{"compound": "pristine tungsten (110) substrate", "system": "surface W atom (bonded to 10 W, and to 3 C of the adsorbate; 0.1 Å above the adsorbate-free surface's top heavy atom) beside intact adsorbed Ru(EtCp)2, surface coverage 0.88 nm⁻²", "method": "RPBE ΔSCF on r2SCAN+rVV10 geometries", "remark": "its lab check passed, but had no case like this; partly dissociated, with a bond stretched by over 18%", "W 4f7/2 binding energy (referenced to the Fermi level, calibrated to one measured line) [eV]": 31.28, "W 4f7/2 CLS relative to the substrate component [eV]": -0.11}